[hybrid DFT (HSE06)] zirconium oxide (P42/nmc), Mg interstitial (Mg_i), with the pure elements as reservoirs (remark: a lower state may be missing; not checked against measurements): defect formation energy at mid-gap = -0.59 eV, thermodynamically stable charge state at E_F = E_VBM + E_g/2 = 2 e, formation energy in the +2 charge state with the Fermi level at the valence band maximum = -6.33 eV, formation energy in the +1 charge state with the Fermi level at the valence band maximum = -1.06 eV
[r²SCAN with HSE06 band edges] 3C-carborundum, Cr interstitial (Cr_i), with the pure elements as reservoirs (remark: a lower state may be missing; not checked against measurements): defect formation energy at mid-gap = 5.26 eV, thermodynamically stable charge state at E_F = E_VBM + E_g/2 = 1 e
[hybrid DFT (HSE06)] Si2CN4 (Aea2), O on N's site, on the 8b site with 1 C neighbours at a mean 1.21 Å, with the pure elements as reservoirs (remark: not checked against measurements): defect formation energy at mid-gap = -0.26 eV, thermodynamically stable charge state at E_F = E_VBM + E_g/2 = 0.00 e, formation energy in the +1 charge state with the Fermi level at the valence band maximum = -3.15 eV, formation energy in the 0 charge state with the Fermi level at the valence band maximum = -0.26 eV, formation energy in the -1 charge state with the Fermi level at the valence band maximum = 3.12 eV
[r²SCAN with HSE06 band edges] beta-trisilicon tetranitride (P63/m), Ca-on-Si substitution (Ca_Si), with the pure elements as reservoirs (remark: not converged with the cell's size; not checked against measurements): defect formation energy at mid-gap = 3.52 eV, thermodynamically stable charge state at E_F = E_VBM + E_g/2 = -2 e